First-principles data

At the r2SCAN+rVV10 level, Bi2GaAsTe6 (R-3) shows a ΔEf of -0.22 eV per atom. At the r2SCAN level, PbCu2SiTe4 (I-42m) shows a ΔEf of -0.13 eV per atom.